HSEsol predicts that Tl3NbSe4 in #217 (remark: without LO-TO splitting) has a highest phonon wavenumber at q = 0 (without LO–TO splitting) of 324 cm⁻¹. G0W0@r2SCAN, before the exciton predicts that Rb2GeP2 in #72 has a one-shot GW bandgap before subtracting the exciton binding energy of 2.37 eV. DFT (r2SCAN) gives the (110) surface of KCuMnSe3 in P21/m an E_vac − E_F of 4.49 eV. DFT (r2SCAN) predicts that the (11-22) facet of Y10Sn3Sb3 in #189 has a surface energy γ of 1.07 J m-2. time-dependent r2SCAN predicts that Al5Se8 in F-43m has a main peak position of the TDDFT energy-loss function of 18.5 eV. TASK gives AgMg2InS4 in Cm a calculated offset of the lowest direct gap above the band gap from the TASK meta-GGA of 0.03 eV. hybrid DFT (HSE06) gives Lu2Mo4O15 in #14 an enthalpy of formation of -2.42 eV per atom. vdW-DF3-opt2 gives TiSe5 in #63 a calculated band gap of 0.00 eV. hybrid DFT (HSE06) predicts that wurtz-stannite Ag2CdGeS4 (temperature: 300) has a HSE06 BTE lattice thermal conductivity κ_L in the best-conducting direction at room temperature of 1.29 W/m·K, an average lattice thermal conductivity without isotope scattering at room temperature from the Boltzmann transport equation using HSE06 of 1.17 W/m·K, a τ_4ph⁻¹/τ_tot⁻¹ for heat-carrying phonons at room temperature (HSE06, Boltzmann equation) of 24.0 %, a Λ_50 at room temperature (phonon BTE, HSE06) of 66.4 nm, a HSE06 lattice thermal conductivity in the a direction at room temperature from the phonon BTE of 1.29 W/m·K and a lattice thermal conductivity along the b axis at room temperature from the Boltzmann transport equation with HSE06 of 0.99 W/m·K. an optimally tuned hybrid (PBE-based) gives CaZn2P2 in #164 a tuned amount of Fock exchange in the short range of 20.2 % and a second central moment of the Wannier function used in the tuning procedure of 3.79 Å². Boltzmann equation in r2SCAN+U, with Ag's mass set to 63.5 predicts that Ag11V6O26 in P-1 (temperature: 300, mass of: Ag, mass: 63.5) (remark: without scattering by spins) has an orientation-averaged phonon thermal conductivity at room temperature from the Boltzmann transport equation using r²SCAN+U and a modified mass for one element of 1.58 W/m·K, a maximum directional κ_lat at room temperature from the phonon BTE with r²SCAN+U force constants and an artificial mass for one element of 2.03 W/m·K, a minimum over directions of the lattice thermal conductivity κ_l at room temperature from r2SCAN+U Boltzmann transport with mass substitution on one element of 1.27 W/m·K, a r²SCAN+U Boltzmann-transport phonon thermal conductivity anisotropy factor (maximum/minimum) at room temperature with one element's atomic mass altered of 1.60, an average isotopically pure lattice thermal conductivity at room temperature (BTE, r2SCAN+U, atomic mass of one element modified) of 1.59 W/m·K and an a-axis phonon thermal conductivity κ_ph at room temperature (Boltzmann transport, r2SCAN with Hubbard U, one element's mass artificially changed) of 1.45 W/m·K. hybrid DFT (HSE06) gives Zn2GeSiAs4 in #82 (remark: without LO-TO splitting) a highest phonon wavenumber at q = 0 (without LO–TO splitting) of 394 cm⁻¹. DFT-PBEsol predicts that HgBiSb in Cm has a K_0 of 39 GPa. DFT (r2SCAN) gives Bi2WO6 in #41 (temperature: 300) a κ_ph ∥ c (300 K, BTE, r2SCAN) of 2.39 W/m·K. hybrid DFT (HSE06) predicts that CuIn2AsTe2 in #8 has a calculated band gap of 0.64 eV. DFT (r2SCAN) gives SrMnTeO6 in P312 a K_0 of 110 GPa. r2SCAN+U gives Ba3Sr5MnTi7O24 in #8 a ρ of 5.54 g/cc and an energy above the convex hull of competing phases of 14 meV atom⁻¹. Boltzmann equation in r2SCAN, with Mg's mass set to 112.4 predicts that Mg2SnSiP4 in I-4 (temperature: 300, mass of: Mg, mass: 112.4) has a coherence fraction κ_C/(κ_P + κ_C) at room temperature from r2SCAN BTE calculations with one element's mass modified of 0.35 %, a relative weight of four-phonon processes in the scattering of heat-conducting phonons at room temperature after changing the mass of one atomic species (r2SCAN Boltzmann transport) of 7.6 %, a mean free path Λ_50 at which the normalized cumulative κ_lat reaches 0.5 (r²SCAN BTE, one element's mass modified, T = 300 K) of 334.6 nm, a lattice thermal conductivity along the a axis at room temperature from the Boltzmann transport equation in r2SCAN with the atomic mass of one element changed of 15.01 W/m·K, a b-axis lattice thermal conductivity at room temperature (BTE, r2SCAN) with the atomic mass of one element changed of 15.01 W/m·K and a c-axis lattice thermal conductivity at room temperature from the Boltzmann transport equation in r2SCAN with the atomic mass of one element altered of 14.59 W/m·K. DFT-PBEsol gives Zr3S in #63 (wavelength: 633, thickness: 10) an average 400–700 nm optical absorption per particle volume for a small spherical nanoparticle in water of 13.0 μm² per μm³, an average 700–1350 nm optical absorption per particle volume for a small spherical nanoparticle in water of 3.9 μm² per μm³ and an average interband ε_2 from 800 to 2500 nm of 45.9. hybrid DFT (HSE06) gives NaErTi2O6 in #26 (remark: 4f levels left out) a calculated direct band gap of 4.57 eV and a bandgap calculated with spin–orbit coupling (SOC) of 4.55 eV. DFT (r2SCAN) gives Li2CdSn3S8 in #166 (no spin) a volume of 22.0 Å^3/atom. DFT (r2SCAN) predicts that Cd2GeSiP4 in #82 has a lattice thermal conductivity along the a axis at room temperature from the Boltzmann transport equation with r2SCAN of 13.32 W/m·K, a κ_lat,b (300 K, BTE, r2SCAN) of 13.32 W/m·K, a κ_ph ∥ c (300 K, BTE, r2SCAN) of 12.36 W/m·K, a phonon mean free path at 50% cumulative lattice thermal conductivity at room temperature (BTE, r2SCAN) of 501.6 nm, an isotropic average of the lattice thermal conductivity tensor at room temperature without isotopic disorder (phonon Boltzmann equation, r2SCAN meta-GGA) of 13.31 W/m·K and a 4ph scattering rate Γ_4ph normalised by the total rate for heat-carrying modes at room temperature (BTE with r2SCAN force constants) of 9.6 %. AMSET without the carriers' screening of phonons (r2SCAN's bands fitted to HSE06's, with spin-orbit coupling) predicts that K2ZnO2 in #72 has an electron mobility at 600 K (AMSET) of 9 cm2/V·s, a maximum n-type power factor at 600 K (AMSET) of 1.3 μW/(cm K²), a Seebeck coefficient calculated with AMSET at 600 K and an electron concentration of 10¹⁹ cm⁻³ of -254 uV/K, a zT_max (n-type, 600 K, assumed κ_lat) of 0.07, a second-best-axis μ_n at 600 K computed with AMSET of 9 cm2/V·s and an inverse electron lifetime due to polar phonons in the impurity-free crystal at 600 K of 465.7 per ps. HSEsol predicts that NaSCN in #62 has a calculated direct band gap of 5.35 eV, a ρ of 1.80 g/cc and an energy above the convex hull of competing phases of 115 meV atom⁻¹. In experiments on it, the density is 1.73 g/cm³.